Computed values

[DFT (PBEsol)] GaZn3Sr3 in No. 2 (remark: without LO-TO splitting): highest phonon wavenumber at q = 0 (without LO–TO splitting) = 174 1/cm
[vdW-DF2] Pd2ZrP2 in No. 164, neutral P_Pd center, 30-atom simulation cell, with respect to the elemental phases (remark: doubtful: it includes the strain energy of another functional's geometry): formation enthalpy = 1.92 eV
[GAM] Co2IrRu2 in No. 8: DOS within ~0.4 eV of EF = 1.301 states/eV per atom, spin polarization near EF = -18.58 %, max. atomic spin moment ms = 1.812 Bohr magnetons
[DFT (r2SCAN)] InZnNO in No. 29, (100) surface, t_film = 8.8 Å: specific surface energy = 1.23 J m⁻²
[r²SCAN+SOC] YCu4Zn2 in I4/mmm, (101) surface, 11.6 Å film: E_vac − EF = 4.59 eV
[DFT (r2SCAN)] Ni5Pt2 in No. 139 (remark: doubtful: it includes the strain energy of another functional's geometry): enthalpy of formation = 0.00 eV atom⁻¹
[optB88-vdW] Al3Pt12Nb in No. 123, In_Al center (site 2 of 2), site fraction 1/6 (remark: doubtful: it includes the strain energy of another functional's geometry): substitutional energy = 1.40 eV
[PET-OMat-S (machine-learned potential)] CsNa2Bi in Pmmn, neutral Na vacancy, 32-atom cell, from the pure elements: formation enthalpy = 0.75 eV
[DFT (PBEsol)] Au4LaBa, thin film exposing the (11-20) face, slab thickness of about 7 Å, surface indexed in the ordered cell (remark: doubtful): DOS within ~0.2 eV of EF = 0.519 states/eV per atom
[DFT (r2SCAN)] VWCr2 in Fm-3m: unit-cell edge length a = 5.915 angstrom
[PET-MAD-S 1.6 (machine-learned potential)] GaTa4Te4Se4 in No. 216, Al_Ga center, site fraction 1/4: substitutional energy = -0.31 eV
[hybrid DFT (HSE06)] Sc2S in No. 129, neutral O_i center, cell size N_atoms = 24: DOS within ~0.4 eV of EF = 0.559 states/eV per atom
[HISS+SOC] Bi2AuF12 in No. 2: DOS within ~0.4 eV of EF = 0.154 states/eV per atom
[hybrid DFT (HSE06)] Sn2Rh2Sr in No. 139: calculated bandgap energy = 0.00 eV
[rVV10] OsHCl6 in No. 12: calculated largest gap near EF = 0.406 eV, calculated electronic gap between occupied and empty levels = 0.406 eV
[hybrid DFT (HSE06)] TiPdNiAu in I-4m2, (100) surface, 5.8 Å film: calculated bandgap energy = 0.00 eV
[MACE-MPA-0 (machine-learned potential)] Ti5Hf4Ni9 in No. 157: compression modulus = 133 GPa
[WC] Sn3La10Sb3 in No. 189, neutral V_Sn center, cell size N_atoms = 32: DOS within ~0.4 eV of EF = 1.158 states/eV per atom
[DFT (r2SCAN)] SnNi in No. 194, (10-10) surface, t_film = 13.6 Å: specific surface energy = 1.26 J m⁻²
[r²SCAN+SOC] Al4AgMgBa2 in No. 12 (remark: doubtful: it includes the strain energy of another functional's geometry): mixing enthalpy with respect to R-3m BaAgAl2 and R-3m BaMgAl2 = 1.458 meV per atom
[DFT (PBEsol)] TlYSSe in No. 186, (11-20) surface, t_film = 10.1 Å: specific surface energy = 0.64 J m⁻²
[SOGGA] Fe2K2Rb4O5 in No. 8: calculated largest gap near EF = 1.303 eV, calculated electronic gap between occupied and empty levels = 1.303 eV
[HSE12s] ZnCuMg4 in No. 97, (100) surface, t_film = 9.8 Å (remark: doubtful): DOS within ~0.2 eV of EF = 0.433 states/eV per atom
[hybrid DFT (HSE06)] NiAgO2 in No. 15, (001) surface, t_film = 9.9 Å (remark: doubtful): calculated bandgap energy = 1.02 eV
[HSE06+D3] BiSBr in No. 11, nanosheet, 1 ML: mean NN distance = 2.770 angstrom, geometric thickness (center to center of the outermost atoms) = 3.561 angstrom, unit-cell edge length a = 4.081 angstrom, lattice constant b = 7.213 angstrom
[DFT (PBEsol)] Au4Cu4Sn in I4/m, (001) surface, 8.7 Å film (remark: doubtful): DOS within ~0.2 eV of EF = 0.343 states/eV per atom
[DFT (LDA)] Ba6RhPd2Au in R3, Pt substituting for Rh, 1 in 4 (remark: doubtful: it includes the strain energy of another functional's geometry): substitutional energy = -1.13 eV
[SOGGA] AuF2 in No. 64, nanosheet, layer count 2: E_vac − EF = 6.16 eV
[PET-OMat-S (machine-learned potential)] Al3Zn in No. 12: lowest zone-center optical phonon frequency (negative if imaginary) = 79.22 1/cm
[DFT (PBEsol)] VCo2Ga in Fm-3m, (110) surface, 4.0 Å film: specific surface energy = 2.20 J m⁻²
[DFT (r2SCAN)] ScBiSe in P4/nmm: unit-cell edge length a = 3.888 angstrom, unit-cell parameter c = 10.20 angstrom, ρ = 7.176 g/cm3, mean NN distance = 2.831 angstrom, minimum interatomic distance = 2.701 angstrom
[AK13] AlIn2P3 in No. 20, neutral V_Al center, cell size N_atoms = 24: calculated largest gap near EF = 2.283 eV, calculated electronic gap between occupied and empty levels = 0.000 eV